First-principles data

[HSE] In2AlBAs4 [Amm2] (remark: without LO-TO splitting): highest phonon wavenumber at q = 0 (without LO–TO splitting) = 540 1/cm